Computed values

half-Heusler SnPtTh by HSE06 → calculated minimum direct band gap 1.24 eV, calculated E_gap with SO coupling 0.95 eV, calculated min. direct gap (incl. SOC) 1.13 eV
Sc5Ru4Au (P4/mmm) by r2SCAN → calculated bandgap 0.0 eV
orthorhombic CuZrHfSi4 (Cmcm, orthorhombic) by r2SCAN → reflectivity for light of wavelength 450 nm 52 %, reflectivity for light of wavelength 550 nm 53 %, reflectivity for light of wavelength 633 nm 53 %, reflectivity for light of wavelength 650 nm 53 %
trigonal Y2GeCl2 (P-3m1, trigonal) by r2SCAN with spin–orbit coupling → r2SCAN band gap with spin-orbit coupling 0.22 eV
CsLi2HoI6 (R-3) by r2SCAN+rVV10 → effective mass of electrons 2.00 m_0
monoclinic WFeLaO6 (Pc, monoclinic) by r2SCAN+U → mean atomic volume 13 Å^3/atom
tetragonal RhSmSi3 (I4mm, tetragonal) by r2SCAN → interband contribution to ε2 at 0.5 eV 34, interband contribution to ε2 at 0.75 eV 38, interband contribution to ε2 at 1 eV 30, interband contribution to ε2 at 1.25 eV 28, interband contribution to ε2 at 1.5 eV 32, interband contribution to ε2 at 2 eV 23
tetragonal InSc (P4/mmm, tetragonal) by r2SCAN → Fermi-level density of states 0.54 per eV per atom
monoclinic Zn2Ba3Si2 (C2/m, monoclinic) by r2SCAN → Ba-5d N(EF) per eV per Ba atom 0.73, Zn-3d N(EF) per eV per Zn atom 0.007, Si-3p N(EF) per eV per Si atom 0.35
Mg6Ni16Ge7 (Fm-3m) by r2SCAN → B0 150 GPa
rhombohedral Sn2Au (R-3m, rhombohedral) by r2SCAN → color coordinate L* 91, a* value -3, b* 11, CIELAB chroma 11
orthorhombic ThAgFrS3 (Cmcm, orthorhombic) by r2SCAN+rVV10 → shortest Ag–S distance 2.51 Å, shortest Th–S distance 2.81 Å, shortest Fr–S distance 3.56 Å
monoclinic Ag2Ba5F12 (C2/m, monoclinic) by r2SCAN → mean atomic volume 20 Å^3/atom
tetragonal SnCaK2S4 (I-42m, tetragonal) by r2SCAN with spin–orbit coupling → VB spin splitting 0.00 meV, valence-band spin-splitting coefficient α 0.05 eV Å, conduction-band spin splitting Δc 0.00 meV
rhombohedral In12ZnMg6 (R-3, rhombohedral) by r2SCAN → formation energy per atom 0.0 eV/atom
trigonal TiPaScO6 (P-31c, trigonal) by r2SCAN → formation energy per atom -3.7 eV/atom